Simulation summary

Task: estimate the MACE-MPA-0 (machine-learned potential) result for tetragonal LaZn₂Al₂ (space group P4/mmm).
Answer: bulk modulus 65 GPa

Task: estimate the PBEsol result for Zr2Ni2Si (space group Immm).
Answer: bulk modulus 170 GPa

Q: What does PBEsol give for monoclinic MgCd₃S₃Se (space group Cm)?
A: The bulk modulus is 57 GPa.

Task: estimate the PBEsol result for YAgTe2 (space group Pmm2).
Answer: bulk modulus 43 GPa